formula  case  functional  remark  indium-115 quadrupolar coupling C_Q [MHz]
amorphous-phase InGaZnO₄  In atom (bonded to 5 O; 3.93 Å from the defect) at interstitial H (charge +1; as a hydroxyl; nearest metals Ga at 2.5 Å, Zn at 2.5 Å, Zn at 2.7 Å, Ga at 2.8 Å and Ga at 3.0 Å)  LAK on r2SCAN geometries  such values missed their lab check, which had only other elements; a learned potential made the glass; includes a lasting rearrangement of the glass  -190